Simulation summary

Within GGA-PBEsol, In1 N6 Sc4 Y1 (space group P2/m) is found to have an E_f of -1.65 eV per atom.
Within PET-OMat-S (machine-learned potential), Ga2 S1 Zr4 (space group C2/m) is found to have a compression modulus of 115 GPa.
Hg4Zn4SeSTe6 (space group P1) (+1.2% biaxial strain in the (001) plane) was studied in r²SCAN, where its average volume per atom equals 30.4 Å3/atom.
As1 La3 S3 (space group P2₁/m) was studied in GGA-PBEsol, where its average volume per atom equals 28.0 Å3/atom.
Al1 Ti6 W5 (space group Immm) (uniaxial strain ε = -1.5% along [100]) was studied in r²SCAN, where its lattice parameter a equals 4.479 Å, its b equals 6.364 Å, its c equals 13.42 Å, its theoretical density equals 10.71 g cm⁻³, its mean nearest-neighbour distance equals 2.689 Å and its shortest bond length from Al to its first coordination sphere equals 2.789 Å.
ordered Hf₀.₇₅Zr₀.₂₅O₂ (space group P4̄m2) (-2% (001) biaxial strain) was studied in r²SCAN, where its average volume per atom equals 10.7 Å3/atom.
Ni2AuAl4 (space group R-3m) was studied in r²SCAN, where its N(E) within ~0.2 eV of E_F equals 0.420 states/eV per atom.
Within MACE-MPA-0 (machine-learned potential), B4 Ga1 Hf1 (space group Immm) is found to have an average volume per atom of 9.8 Å3/atom.
ordered SnS₀.₅Se₁.₅ (space group Pmn2₁) was studied in r2SCAN+rVV10 (remark: doubtful), where its hole effective mass (harmonic mean over directions) equals 0.481 mₑ.
Cr1 O4 V1 (space group Cmmm) was studied in r²SCAN (remark: doubtful), where its N(E) within ~0.2 eV of E_F equals 0.311 states/eV per atom, its electron spin polarization in an energy window around E_F equals 99.99 % and its largest on-site spin moment equals 2.551 μB. Measurements on Cr1 O4 V1 (Cr1 O4 V1 type, Cmcm) find an ordered moment of 2.1 μB (for Cr, neutron diffraction).
Within HSE12, MgTiAu4 (space group Cmmm) (remark: without LO-TO splitting) is found to have a highest-frequency Γ mode without LO–TO splitting of 266 cm⁻¹.
Within GW (G₀W₀@HSE06), Ca2 Mn1 Se3 (space group Cmcm) (spins antiparallel between neighbouring (001) planes) is found to have a calculated direct band gap of 3.578 eV.